Nb3TeICl6 in P3m1; r²SCAN+rVV10; effective mass of conduction electrons within the a–b plane 7.8 m_e; me* along c 1.4 m_e
triclinic Li2Fe2TiO5 in P1, no. 1; r²SCAN+U; m*_DOS (electrons) 14 m_e; CB effective density of states at room temperature 1.3e+21 cm^-3; energy separation to the next conduction band of the same spin 0.01 eV; effective mass of a hole (m*h) 42 m_e; m*_DOS,h 21 m_e; effective density of states at the valence band edge at room temperature 2.3e+21 cm^-3